Calculated properties

gas-phase EI fragmentation GaHCl2 + e⁻ → [GaHCl]⁺ + Cl + 2e⁻ | B2GP-PLYP-D3(BJ)//ωB97X-D3(BJ) (remark: not checked against measurements) | thermochemical threshold energy at 0 K: 11.81 eV
intermediate in the gas-phase ligand-exchange reaction RhCl(PF3)2 + AlH3 → RhH(PF3)2 + AlH2Cl, singlet, with both the old and the new bonds | ωB97X-D3(BJ) | Al-Cl distance (bond that the reaction forms): 2.24 Å | Al-Cl Mayer bond order (bond that the reaction forms): 0.71
cubic zinc-blende GaN with 8.33% of the cations substituted by Ca and 8.33% by Ti, stress-free, one quasi-random Ga40Ca4Ti4N48 cell | GGA-PBEsol (remark: the same calculation in HSE06 missed its lab check) | theoretical band gap (counting any defect levels): 1.48 eV
gas-phase negative ion formation via e⁻ + Si(SiCl3)Cl → Si(SiCl3)⁻ + Cl | B2GP-PLYP-D3(BJ)//ωB97X-D3(BJ) (remark: not checked against measurements) | thermochemical threshold energy at 0 K: 1.77 eV
Si-site-doped SiGe (F-43m) with 8.7×10²⁰ In atoms per cm³ (3.7% of that sublattice), ordered alloy, periodic array of neutral dopants, at the undoped r2SCAN lattice, no spin-orbit coupling | HSE06 on r2SCAN geometries (remark: not checked against measurements; the Fermi level is uncertain) | Fermi level below the valence band edge: 0.331 eV | Fermi level below the conduction band edge: 1.193 eV
Mo(110) with adsorbed Al(CH3)2F | detailed balance with unit sticking on r2SCAN+rVV10//rev-vdW-DF2 (remark: the same calculation in rev-vdW-DF2 missed its lab check on binding energies; a pose with a barely broken bond is lower; some starts fell apart, so it may be short-lived) | log10 of the desorption rate constant in s⁻¹ (200 °C): -3.5 | log10 of the desorption rate constant in s⁻¹ (300 °C): 0.2 | log10 of the desorption rate constant in s⁻¹ (400 °C): 2.8
bare WC(0001), ending in W, etch step HF(g) → F (on 1 W) + H (on 3 W) (HF breaking its H-F bond), 0.88 nm² cell | r2SCAN+rVV10 | Bader charge of the reacting F atom at the transition state: -0.71 e | Bader charge of the reacting H atom at the transition state: 0.21 e
aqueous-phase HBr, singlet | ωB97M-V/SMD//B3LYP-D4 with 12 explicit outer waters (remark: a species often fell apart among outer waters) | total intrinsic atomic orbital charge on the outer waters: 0.00 e
polar orthorhombic (Pca21) ZrO2 with Gd on 3.12% of the cation sites and Ta on 3.12% of the cation sites, stress-free, one quasi-random Zr30GdTaO64 cell, single domain, axis 1 the long one and 3 along the polarization as counted from fluorite | DFT-LDA (remark: not checked against measurements) | elastic constant C11: 395 GPa | elastic constant C22: 390 GPa | elastic constant C33: 366 GPa | elastic constant C23: 132 GPa | elastic constant C13: 127 GPa | elastic constant C12: 164 GPa
rock salt Al0.83Sc0.17N with O on 12.5% of the anion sites and compensating vacancies on 4.17% of the cation sites, stress-free, one quasi-random Al38Sc8N42O6 cell | r²SCAN (remark: the same calculation in HSE06 missed its lab check) | theoretical band gap (counting any defect levels): 2.83 eV
the reaction Al(N(CH3)2)2(Cp)* → Al(N(CH3)2)(Cp)* + N(CH3)2* on Al/Ir-terminated IrAl(110) | rev-vdW-DF2 | Al-N distance in the transition state (breaking bond): 2.47 Å | magnitude of the transition state's imaginary frequency (rigid slab): 294 cm-1 | net Bader charge on the adsorbate in the transition state: -0.27 e | zero-point correction to the forward barrier: -0.06 eV
one Ga atom on free-standing monolayer 1H-WS2 with one S vacancy in the upper face | rev-vdW-DF2 on r2SCAN+rVV10 geometries (remark: the same calculation in r2SCAN+rVV10 missed its lab check) | binding energy (at its deepest site, against the free atom, positive if bound): 2.19 eV | energy relative to the free atom (at the transition state for passing through): 3.67 eV | energy relative to an adatom on the pristine sheet (at its deepest site): -1.31 eV | energy relative to an adatom on the pristine sheet (at the transition state for passing through): 4.56 eV
RuScSi [Pnma, no. 62] | r²SCAN (remark: not checked against measurements) | ballistic conductance per area (across the (111) plane): 0.608 ×10¹⁵ S/m² | ballistic conductance per area (mean over all planes): 0.552 ×10¹⁵ S/m²
Hf in place of one Ir atom in the top plane of the stepped Ir(211) surface | RPBE on rescaled rev-vdW-DF2 geometries (remark: the same calculation in rev-vdW-DF2 missed its lab check on pure metals) | substitution energy (Hf taken from solid Hf, Ir returned to solid Ir): -2.67 eV | segregation energy (from the like site 4.6 Å deep, negative if this site is favored): -0.53 eV
amorphous InGaZnO4 quenched at 270 K/ps, O atom (bonded to 1 Ga and 2 Zn; to 1 In, 1 Ga and 1 Zn without the defect; 3.23 Å from the defect) at an O vacancy holding one H (charge -1; as H on metal; the missing O was bonded to 2 In and 2 Zn; nearest metals Zn at 1.7 Å, Zn at 1.9 Å, In at 2.7 Å, In at 2.7 Å and Ga at 3.2 Å) | HSE06 on r2SCAN geometries (remark: such values missed their lab check; a learned potential made the glass; metals trap two of the electrons, and in HSE06 such forms are almost never as stable as charge +1; includes a lasting rearrangement of the glass) | quadrupole coupling C_Q of ¹⁷O: 4.40 MHz
polar o-Hf0.5Zr0.5O2 with 3.12% of the cations replaced by Be and 1.56% of the O sites left vacant as compensation, (111) film at -2% biaxial strain, one quasi-random Zr16Hf15BeO63 cell | r2SCAN+rVV10 | mean Born effective charge of Be: 2.14 e | mean Born effective charge of Hf: 5.22 e | mean Born effective charge of Zr: 5.30 e | mean Born effective charge of O: -2.62 e
an isolated pair of neutral I and Os atoms, lowest electronic state found, spin-unrestricted | scalar-relativistic PBE0 (remark: unlike r2SCAN's) | net number of unpaired spins (1.2 Å apart): 1
polar orthorhombic (Pca21) HfO2 with Ce on 6.25% of the cation sites, (001) film at 0% biaxial strain, one quasi-random Hf30Ce2O64 cell, single domain, axis 1 the long one and 3 along the polarization as counted from fluorite | r2SCAN+rVV10 | clamped-ion piezoelectric constant e33: 0.63 C/m² | internal-strain part of the piezoelectric constant e33: -2.11 C/m² | clamped-ion elastic constant C33: 445 GPa
3-hexyne adsorbed on amorphous SiO2 with 4.1 Si-CH3 per nm², coverage 0.69 per nm², intact | HSE06-D3//r2SCAN+rVV10 (remark: not checked against measurements; one small patch, and a learned potential made the glass; at best metastable, as a reacted form is lower in r2SCAN+rVV10) | adsorption energy (negative if bound): -0.75 eV
a free-standing (100) film of 8 cation layers cut from tetragonal (P42/nmc) HfO2, indexed on a 3.6 × 3.6 × 5.2 Å cell, with 2 × (O replaced by 2 F) on each face per 37 Å² cell | PBEsol on r2SCAN+rVV10 geometries (remark: not checked against measurements; it may have no barrier to the lower form; rough, as the bare film leaves this phase; only metastable) | energy change from the bare film (per O replaced by 2 F, taking up HF and giving off H2O, negative if favorable): -1.831 eV
bare (10-10) facet of hexagonal wurtzite ZnO, Cl atom (bonded to 2 Zn of the surface) of the adsorbed product of the step HfCl4 → HfCl3* + Cl*, coverage 0.75 per nm² | PBEsol ΔSCF on r2SCAN+rVV10 geometries (remark: its lab check passed, but had no case like this; the product may have lower forms) | core-level Cl 2p3/2 binding energy (from the vacuum level of the adsorbate-free surface, calibrated to one measured line): 203.59 eV
CaF2 [Fm-3m, no. 225], Ca vacancy, in its lowest form at each charge | HSE (remark: not checked against measurements) | transition level above valence band (-1/-2): 1.81 eV
gaseous AsH2, name: arsenic dihydride | binary-encounter-Bethe (BEB) theory on Hartree-Fock orbitals with an ωB97M-V threshold (remark: not checked against measurements) | electron-impact ionization rate coefficient (Maxwellian electrons, kT = 2 eV): 2.4e-16 m³/s | electron-impact ionization rate coefficient (Maxwellian electrons, kT = 3 eV): 1.8e-15 m³/s | electron-impact ionization rate coefficient (Maxwellian electrons, kT = 5 eV): 1e-14 m³/s | electron-impact ionization rate coefficient (Maxwellian electrons, kT = 10 eV): 4.5e-14 m³/s
amorphous InGaZnO_x (In/Ga/Zn molar ratio 5/1/6), O atom (neighbours Ga at 1.84 Å (which has 4 O), Zn at 1.93 Å (4 O), In at 2.10 Å (3 O); 3.16 Å from the defect) at an O vacancy holding two H (charge +1; as one H on metal and a hydroxyl; the missing O was bonded to 2 In and 1 Ga; nearest metals Ga at 1.9 Å, In at 2.4 Å, In at 2.5 Å, Zn at 3.2 Å and Zn at 3.7 Å) | r²SCAN (remark: a learned potential made the glass; this form is never the stable one in HSE06) | net s spin on the atom (in its PAW sphere): 0.008 electrons | net p spin on the atom (in its PAW sphere): 0.048 electrons
amorphous In-Ga-Zn oxide (In:Ga:Zn = 1:1:2), Ga atom (bonded to 4 O at 1.83 to 1.90 Å), defect-free, quenched sample 1 | HSE06 on r2SCAN geometries (remark: such values missed their lab check; a learned potential made the glass; the sign means little, as η is near 1) | quadrupole coupling C_Q of ⁷¹Ga: 16.3 MHz
one F atom on free-standing monolayer 1H-MoS2 with O in place of one S of the upper face, where it lands from below | RPBE-D3(0) on r2SCAN+rVV10 geometries | net spin moment: 1 μB
La substituting for Hf paired with an O vacancy at the 180° domain wall on (010) in polar orthorhombic (Pca2₁) HfO2, with the tetragonal pattern reversed and the polar layers in register, which is locally Pbca, charge +1, defect at (0, 0, 0) and (-0.25, -0.25, 0.25) of the non-polar parent's cell, 3-fold O site, one defect per 53 Å² of wall, wall moving with oxygen crossing the cation plane | r2SCAN on r2SCAN+rVV10 geometries (remark: not checked against measurements; uncorrected for its images' field, which can attract the wall) | barrier for the wall to step through the defect (easier direction): 0.533 eV | barrier for the wall to step through the defect (harder direction): 0.600 eV | highest overall climb for the wall to pass the defect (easier direction): 1.097 eV | highest overall climb for the wall to pass the defect (harder direction): 1.131 eV
polar orthorhombic (Pca21) Hf0.5Zr0.5O2 with Te on 3.12% of the cation sites, stress-free, one quasi-random Zr16Hf15TeO64 cell, uniform polarization reversal through the tetragonal structure | DFT-LDA (remark: not checked against measurements) | switching barrier: 61.2 meV per formula unit | energy of the reversed state relative to the start, with the dopants left in place: 0.5 meV per formula unit | spontaneous polarization (half the charge switched along c): 54.7 μC/cm²
the aqueous oxidation of the Ge-Si bond of GeH(SiH3)(OH)-SiH3 (a cluster model of SiGe) by peracetic acid, 3 further explicit waters, etchant at 1 mol/L, multistep oxidation | r2SCAN-D4/SMD//B3LYP-D4 (remark: this method missed its lab check; the change with temperature is unreliable; ωB97M-V's barriers for Ge and SiGe are far above those from measured etch rates) | log10 of the Eyring rate per bond in s⁻¹ (80 °C, 1 mol/L of etchant): 1.2
single Cu adatom at an In-substituted A-type step of Cu(111), with every second edge atom replaced by In | GGA-PBEsol (remark: the same calculation in r2SCAN+rVV10 missed its lab check on metal adatoms; the adatom is metastable, as it's lower once it enters or rearranges the surface; the added element's arrangement is assumed) | adsorption energy at the step's foot, from the free atom (negative if bound): -3.762 eV
a-In-Zn-O (cation ratio In:Zn = 1:1), Zn atom (bonded to 4 O; 2.96 Å from the defect) at interstitial H (charge -1; as H on metal; nearest metals In at 1.8 Å, Zn at 2.3 Å, Zn at 2.7 Å, Zn at 2.9 Å and Zn at 3.0 Å) | LAK on r2SCAN geometries (remark: such values missed their lab check; a learned potential made the glass; usually not the lowest form at this charge; includes a lasting rearrangement of the glass) | quadrupole coupling C_Q of ⁶⁷Zn: 24.4 MHz
reaction Ni(tmeda)Cl2(g) + [Al(CH3)3]2(g) → Ni(s) + 2 Al(CH3)2Cl(g) + tmeda(g) + C2H2(g) + 2 H2(g), tmeda: tetramethylethylenediamine | CCSD(T) with measured sublimation enthalpies | reaction enthalpy at 298 K: 2.73 eV